Calculated properties

formula & space group & case & functional & remark & largest shift of a host atom [Å] \\
\hline
Hf$_{4}$BC$_{3}$ & Pm$\bar{3}$m & neutral Hf self-interstitial (Hf$_\text{i}$), 32-atom simulation cell & r2SCAN & - & 0.548 \\
FrOsF6 & R-3 & neutral F interstitial, 24-atom cell & PBEsol & - & 0.726 \\
GaAlBAs$_{3}$ & Cm & neutral missing As atom (v$_\text{As}$) (site 2 of 3), 36-atom simulation cell & r2SCAN & - & 0.479 \\
RbNa$_{2}$H$_{3}$ & Immm & neutral H self-interstitial (H$_\text{i}$), 30-atom simulation cell & r2SCAN & - & 1.026 \\
ordered AlAs$_{0.5}$Sb$_{0.5}$ & Pm & neutral Al self-interstitial (Al$_\text{i}$), 24-atom simulation cell & r2SCAN & - & 0.120 \\
Zn$_{2}$CdTe$_{3}$ & Cmc2$_{1}$ & neutral interstitial H (H$_\text{i}$), 36-atom simulation cell & r2SCAN & - & 0.615 \\
Rb2Pt3S4 & Fmmm & neutral H interstitial, 36-atom cell & r2SCAN & - & 0.227 \\
Au$_{3}$Ag$_{2}$ & I4/mmm & neutral Ag self-interstitial (Ag$_\text{i}$), 25-atom simulation cell & r2SCAN & - & 1.161 \\
TiSiC2 & P-4m2 & neutral H interstitial, 32-atom cell & r2SCAN & - & 0.168 \\
Ga$_{2}$B$_{5}$P$_{6}$Sb & R3m & neutral missing B atom (v$_\text{B}$) (site 5 of 5), 42-atom simulation cell & r2SCAN & - & 1.717 \\
Sc$_{4}$Ru$_{2}$GaSn & R$\bar{3}$m & neutral missing Sn atom (v$_\text{Sn}$), 32-atom simulation cell & r2SCAN & - & 0.214 \\
NbFe$_{2}$Pd$_{9}$ & P4/mmm & neutral interstitial B (B$_\text{i}$), 48-atom simulation cell & PBEsol & not the ground state & 0.139 \\
Sr2Au2Ge3 & P21/m & neutral Au interstitial, 28-atom cell & r2SCAN & - & 1.054 \\
Pd5In & R32 & neutral B interstitial, 24-atom cell & r2SCAN & - & 0.222 \\
HfAgZn & I4mm & neutral interstitial H (H$_\text{i}$), 27-atom simulation cell & PBEsol & - & 0.154 \\
lenaite (silver iron disulfide) & - & neutral missing S atom (v$_\text{S}$), 40-atom simulation cell & r2SCAN & - & 1.108 \\